We ran ωB97X-D3(BJ) on the encounter complex for gas-phase conversion of TaH3F2 and BH3 into TaH4F and BH2F by ligand exchange (singlet) and found that its Mayer bond order of the extra hydrogen–boron bond connecting the two reactant fragments is 0.61 and its Hirshfeld fragment charge (first reactant) is 0.07 e.